gaseous [AlMe2Cl]2, name: chlorodimethylaluminium dimer
functional: ωB97X-D3(BJ)
Hirshfeld atomic charge of each Al: 0.45 e
lowest Hirshfeld charge on a single methyl ligand: -0.19 e
max. Hirshfeld charge on one Me ligand: -0.18 e
Hirshfeld atomic charge of each Cl: -0.08 e

gaseous [(AlI3)2]⁻, doublet, rearranged, anion of: aluminium triiodide dimer
functional: ωB97X-D3(BJ)
Hirshfeld atomic charge of each Al: 0.14 e
Hirshfeld atomic charge of each I: -0.21 e
Hirshfeld spin density on each aluminum atom: 0.28
Hirshfeld spin density on each iodine atom: 0.07